DFT results

According to r²SCAN+rVV10, indium zirconium telluride (InZrTe2) in R-3m has a net magnetic moment μ of 0.0 μ_B/atom. At the DFT-r2SCAN level, strontium bismuth oxide (Sr4Bi2O) in P2_1/c shows a V/N of 34 A^3/atom.